La on Si's site in ZrSiO4 (I41/amd) was studied in DD-RSH-CAM, where its distance from the La atom to its nearest neighbour, O (charge +3) equals 2.05 Å, its displacement of the La atom from the lattice site (charge +3) equals 1.26 Å, its distance from the La atom to its nearest neighbour, O (charge +2) equals 2.09 Å, its displacement of the La atom from the lattice site (charge +2) equals 0.93 Å, its distance from the La atom to its nearest neighbour, O (charge +1) equals 2.13 Å and its displacement of the La atom from the lattice site (charge +1) equals 0.70 Å.